{"compound": "As2Te2S", "space_group": "No. 166", "method": "optB86b-vdW", "volume [Å³ per atom]": 25.5}
{"compound": "BaFeTeO6", "space_group": "No. 5", "method": "r2SCANh", "computed band gap [eV]": 1.74}
{"compound": "La2MgVO6", "space_group": "R-3", "method": "HSE06", "computed band gap [eV]": 2.79}
{"compound": "Cr47C48S", "space_group": "No. 189", "method": "PBEsol", "density [g/cm³]": 6.54, "energy above competing phases [meV/atom]": 118, "states at Fermi level [per eV per atom]": 0.33}
{"compound": "(201) Sc4SbTe4 surface", "space_group": "No. 12", "method": "r2SCAN+rVV10", "work function [eV]": 4.22}
{"compound": "Na2MoO4", "space_group": "No. 227", "method": "r2SCAN+rVV10, averaged at 300 K", "mean hole mass [mₑ]": 7.88}
{"compound": "(001) Pr2Pt6Ga surface", "space_group": "No. 12", "method": "the study of adsorption in the RPA (on RPBE's orbitals and structures)", "energy of CO on one atom less that at its best other site, in the RPA [eV]": -0.21}
{"compound": "Au4Hg9", "space_group": "No. 217", "method": "r2SCAN", "density [g/cm³]": 14.91, "cohesive energy [eV/atom]": 1.28, "states at Fermi level [per eV per atom]": 0.399}
{"compound": "ZrCoSiH", "space_group": "No. 129", "method": "r2SCAN", "energy of the cheapest swap of two unlike atoms [eV]": 2.97}
{"compound": "Zr4CN3", "space_group": "No. 12", "method": "r2SCAN", "mean surface energy of the equilibrium shape [J/m²]": 1.64, "flatness of the equilibrium shape": 1.005, "elongation of the equilibrium shape": 1.01, "sphericity of the equilibrium shape": 0.81, "formation energy of a 5 nm particle [eV per atom]": -1.557}
{"compound": "MnCo6Al5", "space_group": "No. 65", "method": "r2SCAN", "shear modulus [GPa]": 114, "Young's modulus [GPa]": 283}
{"compound": "Y2Mn2Co15", "space_group": "No. 166", "method": "r2SCAN", "net magnetic moment [μB per atom]": 1.66}